DFT results

Task: estimate the PBEsol result for TiNbMoAl (F-43m).
Answer: avg. Fermi velocity v_F 2.220 10⁵ m/s, Hill shear modulus 50.22 GPa, polycrystalline Young's modulus (Hill) 137.6 GPa, second-order elastic constant C11 218.1 GPa, second-order elastic constant C12 155.2 GPa and second-order elastic constant C44 68.75 GPa

Task: estimate the MS2 result for CsCl-type LiAg (Pm-3m) (remark: doubtful).
Answer: avg. Fermi velocity v_F 8.820 10⁵ m/s

Q: What does PBEsol give for tetragonal H2Ti (at 9 GPa) (remark: doubtful)?
A: The avg. Fermi velocity v_F is 2.812 10⁵ m/s.

Task: estimate the PBEsol result for hcp La (P63/mmc) (at 2 GPa) (remark: doubtful).
Answer: avg. Fermi velocity v_F 3.646 10⁵ m/s

Task: estimate the LDA result for D022 Al3V (I4/mmm) (+4.5% uniaxial strain along [110]).
Answer: avg. Fermi velocity v_F 2.086 10⁵ m/s, strain energy per atom 24.41 meV atom⁻¹ and applied uniaxial stress (σ > 0 for tension) 11.74 GPa

Task: estimate the r2SCAN result for B2 AlCo (Pm-3m) (+1% uniaxial strain along [001]) (remark: doubtful).
Answer: avg. Fermi velocity v_F 2.912 10⁵ m/s

Task: estimate the r2SCAN result for AuCu3-type YIn3 (Pm-3m) (remark: doubtful).
Answer: avg. Fermi velocity v_F 6.712 10⁵ m/s

Task: estimate the vdW-DF2 result for TaGa3 (I4/mmm) (remark: doubtful).
Answer: avg. Fermi velocity v_F 3.650 10⁵ m/s